Simulation summary

Crystal & System & Functional & Remark & Result \\
\hline
CH$_2$CHCH$_2$(ads) on Ir(111) & - & r²SCAN+rVV10//rev-vdW-DF2 & the same calculation in rev-vdW-DF2 missed its lab check & formation energy (against CH4(g) and H2(g)) 1.66 eV \\
CH3N(CH3)CH2CHN(CH3)CH3 adsorbed on Co(0001) & - & r²SCAN+rVV10//rev-vdW-DF2 & the same calculation in rev-vdW-DF2 missed its lab check & formation energy (against CH4(g), NH3(g) and H2(g)) 5.07 eV \\
CH$_3$CHCH$_3$* on N/Ti-terminated TiN(100) & - & RPBE//rev-vdW-DF2 & the same calculation in rev-vdW-DF2 missed its lab check & formation energy (against CH4(g) and H2(g)) 2.83 eV \\
F_i in a melt-quenched a-InGaZnO$_4$ model, dT/dt = -3 K/ps during the quench & site occupied as fluoride at defect charge -1, F shared by two Ga cations 2.00 and 2.05 Å away, electron chemical potential at the CBM, ½F$_2$ reference state & HSE & a learned potential made the glass; not checked against measurements; one site in one model & formation energy (charge -1) -2.85 eV \\
F interstitial in 3:1:2 (In:Ga:Zn) amorphous In-Ga-Zn oxide & fluoride site at q = -1, bond lengths F–Ga 2.22 Å, F–In 2.28 and 2.44 Å, Fermi level at the CBM, relative to ½F$_2$ & DD-PBE0 & a learned potential made the glass; not checked against measurements; one site in one model; includes a lasting rearrangement of the glass & formation energy (charge -1) -3.60 eV \\
N dopant at the O site of amorphous In-Ga-O with cation ratio In:Ga = 2:1 & O site, original bond lengths 1.83 Å (Ga), 2.03 Å (In), 2.11 Å (In), Fermi energy at the CBM, relative to ½N$_2$ and ½O$_2$ & HSE & a learned potential made the glass; not checked against measurements, and a related check on crystals missed; one site in one model & formation energy (charge +1) 5.28 eV; formation energy (charge -1) 4.36 eV \\
O$_2$ molecule at an interstitial site in amorphous InGaZnO with an In:Ga:Zn ratio of 2:1:3 & avg. of sites next to voids, E$_C$ − E$_F$ = 0, ref. O$_2$(g) & r²SCAN & a learned potential made the glass; not checked against measurements, and a related check on crystals missed; without dispersion & formation energy (charge 0) 1.10 eV; formation energy (charge -1) 0.66 eV; formation energy (charge -2) 0.22 eV \\
CH3C(CH)CH3 adsorbed on Cu(111) & - & RPBE//rev-vdW-DF2 & the same calculation in rev-vdW-DF2 missed its lab check & formation energy (against CH4(g) and H2(g)) 4.91 eV \\
CH$_3$CH$_2$CH$_2$/NiSi(010) (Ni/Si-terminated, axis convention b < a < c) & - & rev-vdW-DF2 & this method missed its lab check & formation energy (against CH4(g) and H2(g)) 0.91 eV \\
MoHO$_2$F(ads) on Mo(110) & - & optB88-vdW//rev-vdW-DF2 & the same calculation in rev-vdW-DF2 missed its lab check & formation energy (against Mo(s), HF(g), H2O(g) and H2(g)) -4.20 eV \\
O interstitial in 2:3:1 (In:Ga:Zn) amorphous In-Ga-Zn oxide & average over sites, Fermi energy at the conduction band bottom, with respect to ½O$_2$ & HSE06 (relaxed in HSE06) & a learned potential made the glass; not checked against measurements, and a related check on crystals missed & formation energy (charge 0) 1.00 eV; formation energy (charge -1) 0.26 eV; formation energy (charge -2) -1.25 eV \\
N dopant at the O site of amorphous Ga-Zn-O with cation ratio Ga:Zn = 1:1 & O site, originally CN = 3 with r(O–Ga) = 1.83, 1.88 Å and r(O–Zn) = 1.99 Å, E$_C$ − E$_F$ = 0, w.r.t. ½N$_2$ and ½O$_2$ & HISS & a learned potential made the glass; not checked against measurements, and a related check on crystals missed; a single hole may be bound too weakly; one site in one model & formation energy (charge 0) 4.41 eV \\
MoN(CO) bound to the (001) face of β-Mo$_2$N terminated by both molybdenum and nitrogen & - & rev-vdW-DF2 & this method missed its lab check & formation energy (against Mo(s), CH4(g), H2O(g), NH3(g) and H2(g)) 2.07 eV \\
N on O's site in amorphous In-Ga-Zn oxide (In:Ga:Zn = 2:2:1) & at an O site originally bonded to Ga at 1.84 Å, Zn at 2.02 Å, In at 2.09 Å, Fermi level at the conduction band minimum, against ½N2 and ½O2 & HSE & a learned potential made the glass; not checked against measurements, and a related check on crystals missed; a single hole may be bound too weakly; one site in one model & formation energy (charge 0) 4.56 eV \\
single hydrogen atom at an oxygen vacancy site in amorphous In-Ga-Zn oxide, cation ratio In:Ga:Zn = 2:1:1 & site average, E$_F$ at the conduction-band edge, referenced to ½O$_2$ and ½H$_2$ & HISS & a learned potential made the glass; not checked against measurements & formation energy (charge +1) 3.72 eV \\
SiOC(CF$_3$)(CHC(CF$_3$)(O)) adsorbed on the Rh(111) surface & - & optB88-vdW//rev-vdW-DF2 & the same calculation in rev-vdW-DF2 missed its lab check & formation energy (against H2O(g), CH4(g), SiH4(g), HF(g) and H2(g)) 6.30 eV \\
SiClI adsorbed at the Ni-terminated (100) face of δ-Ni$_2$Si, with axes b < a < c & - & r²SCAN+rVV10//rev-vdW-DF2 & the same calculation in rev-vdW-DF2 missed its lab check; an adsorbate has partly split & formation energy (against HCl(g), SiH4(g), HI(g) and H2(g)) -3.71 eV \\
water interstitial (H2O or 2 OH) in amorphous In-Ga-Zn oxide of atomic ratio In:Ga:Zn = 4:2:3 & at a site beside a void where it rests at charge 0 as two hydroxyls, with O bonded to Zn at 2.02 Å, In at 2.18 Å, In at 2.43 Å, and O bonded to Zn at 2.01 Å, Zn at 2.07 Å, In at 2.42 Å, Fermi level at the conduction band minimum, against water vapour & HSE06 (relaxed in HSE06) & a learned potential made the glass; not checked against measurements, and a related check on crystals missed; without dispersion; one site in one model & formation energy (charge 0) -0.53 eV \\
N_O in amorphous In-Ga-Zn-O (In:Ga:Zn = 3:2:1) & O site with bond lengths of 1.88, 1.89 Å (O–Ga) and 2.25, 2.29 Å (O–In) before defect formation, ε$_F$ at the CBM, μ = ½E(N$_2$) and ½E(O$_2$) & HSE & a learned potential made the glass; not checked against measurements, and a related check on crystals missed; one site in one model & formation energy (charge +1) 5.52 eV; formation energy (charge -1) 3.88 eV \\
an O vacancy near the interface of Al2O3 on cation-terminated In0.5Ga0.5As(001) & 0.8 Å into the amorphous Al2O3 from interface 2, the lower cation-terminated (001) face of In0.5Ga0.5As against Al2O3, at a site bonded to 1 Al + 1 Ga + 1 In, Fermi level at the VBM of In0.5Ga0.5As, against O2 molecules & HISS & one site in one model; includes a wider rearrangement of the stack; a lower structure may be missing; not checked against measurements & formation energy (charge +2) 4.04 eV \\
adsorbed OH on the Si-terminated (111) surface of CoSi$_2$ at a preadsorbed Si coverage of 16.1 atoms nm⁻² & periodic surface cell of 1.12 square nanometres & rev-vdW-DF2 & this method missed its lab check on clean surfaces & formation energy (against H2O(g) and H2(g)) -1.05 eV; change in adsorption energy from the clean surface (positive if weaker) -0.35 eV \\
SiI2OC(CH3)(CHC(CH3)(O)) adsorbed on Sc/Si-terminated ScSi(010) (axes c < a < b) & - & RPBE//rev-vdW-DF2 & the same calculation in rev-vdW-DF2 missed its lab check & formation energy (against CH4(g), H2O(g), SiH4(g), HI(g) and H2(g)) 2.40 eV \\
oxygen interstitial close to the amorphous HfO$_2$/amorphous SiO$_2$ interface & on the a-HfO$_2$ side, 0.3 Å from interface 2, bonds: 2 O at charge +2, 1 Hf and 1 Si at charge -2, Fermi level at the valence band maximum of a-HfO$_2$, chemical potential from O$_2$ molecules & HISS & one site in one model; includes a wider rearrangement of the stack; not converged with the cell's size; its depth differs with its charge; not checked against measurements & formation energy (charge -2) 4.88 eV \\
CH3CHC adsorbed on Si-terminated ZrSi2(021) (axes c < a < b) & - & r²SCAN+rVV10//rev-vdW-DF2 & the same calculation in rev-vdW-DF2 missed its lab check & formation energy (against CH4(g) and H2(g)) 3.01 eV \\
N on O's site in amorphous In-Ga-Zn oxide (In:Ga:Zn = 1:1:2) & at an O site originally bonded to Zn at 1.94 Å, Zn at 2.00 Å, In at 2.12 Å, Ga at 2.14 Å, Fermi level at the conduction band minimum, against ½N2 and ½O2 & r²SCAN & a learned potential made the glass; not checked against measurements, and a related check on crystals missed; one site in one model & formation energy (charge +1) 5.82 eV; formation energy (charge -1) 3.66 eV \\
CH3C(CH2)C(CH2)CH2 adsorbed on Ru/Si-terminated CsCl-type RuSi(110) & - & optB88-vdW//rev-vdW-DF2 & the same calculation in rev-vdW-DF2 missed its lab check & formation energy (against CH4(g) and H2(g)) 5.12 eV \\
F_O in amorphous In-Ga-Zn-O (In:Ga:Zn = 1:3:2) & O site, originally CN = 3 with r(O–Ga) = 1.82, 1.88 Å and r(O–Zn) = 1.94 Å, E$_C$ − E$_F$ = 0, w.r.t. ½F$_2$ and ½O$_2$ & HSE & a learned potential made the glass; not checked against measurements; one site in one model & formation energy (charge +1) -0.30 eV \\
F on O's site in amorphous Ga-Zn oxide (Ga:Zn = 5:1) & at an O site originally bonded to Ga at 1.80 Å, Ga at 1.83 Å, Zn at 2.03 Å, Fermi level at the conduction band minimum, against ½F2 and ½O2 & HISS & a learned potential made the glass; not checked against measurements; one site in one model & formation energy (charge +1) 0.21 eV \\
Rh(acac) adsorbed on Si-terminated MnP-type RhSi(011) (axes b < a < c) & acac: acetylacetonate & optB88-vdW//rev-vdW-DF2 & the same calculation in rev-vdW-DF2 missed its lab check & formation energy (against Rh(s), CH4(g), H2O(g) and H2(g)) 3.32 eV \\
cyclo-[C(CH(CH$_3$)$_2$)CHCHC(CH$_3$)(O)CHCH] on Ru(10$\bar{1}$1) & - & RPBE//rev-vdW-DF2 & the same calculation in rev-vdW-DF2 missed its lab check & formation energy (against CH4(g), H2O(g) and H2(g)) 10.25 eV \\
near-interface N vacancy in Si$_2$N$_2$O/Si(001) & 4.6 Å into the amorphous Si$_2$N$_2$O from interface 2, site bonded to 3 Si, E$_F$ at the VBM of Si, vs. N$_2$ molecules & r²SCAN & one site in one model; not checked against measurements & formation energy (charge +1) 1.41 eV; formation energy (charge 0) 3.00 eV; formation energy (charge -1) 3.60 eV \\
HfNI* on Hf/N-terminated HfN(100) & - & r²SCAN+rVV10//rev-vdW-DF2 & the same calculation in rev-vdW-DF2 missed its lab check; the program warned about an electronic state & formation energy (against Hf(s), HI(g), NH3(g) and H2(g)) -2.95 eV \\